Calculated properties

Q: What does SevenNet-l3i5 (machine-learned potential) give for TaCoSi [F-43m]?
A: The energy of formation is -0.5 eV/atom.

Q: What does MACE-MPA-0 (machine-learned potential) give for Ge6SSeTe4 [Cm]?
A: The energy of formation is -0.1 eV/atom.

Q: What does r2SCAN meta-GGA give for BaMgAu [P-62m]?
A: The energy of formation is -0.6 eV/atom.

Task: estimate the r2SCAN+rVV10 result for SrCaSCl₂ [P2/m].
Answer: energy of formation -2.7 eV/atom

Q: What does PET-OMAD-S (machine-learned potential) give for NaPbSb [P6₃mc]?
A: The energy of formation is -0.2 eV/atom.

Q: What does DFT (PBEsol) give for CsRbLi₄As₂ [Pmm2]?
A: The energy of formation is -0.6 eV/atom.

Q: What does rev-vdW-DF2 give for PbSiO3 [Pmmn]?
A: The energy of formation is -1.9 eV/atom.
In the lab, PbSiO3 (phase not stated) shows a formation enthalpy of -1145.7 kJ/mol (298 K).

Task: estimate the vdW-DF-cx result for Ba₂Ag₄Sn₃Bi [P-4m2] (remark: doubtful: it includes the strain energy of another functional's geometry).
Answer: energy of formation -0.4 eV/atom